At the r²SCAN level, a Ga atom (bonded to 4 O; 3.72 Å from the defect) at interstitial H (charge +1; as a hydroxyl; nearest metals In at 2.5 Å, In at 2.5 Å, Zn at 2.6 Å, In at 2.7 Å and In at 2.7 Å) in reduced-density amorphous InGaZnO4 (ρ = 4.75 g cm⁻³) (remark: not checked against measurements; a learned potential made the glass; without the cell's charged background, about 0.2 eV higher per unit of positive charge; with the core hole its sign may differ) shows an initial-state Ga 1s core-level binding energy shift relative to the Ga average in the defect-free film of 0.29 eV and a change in the atom's initial-state Ga 1s binding energy on introducing the defect of 0.06 eV.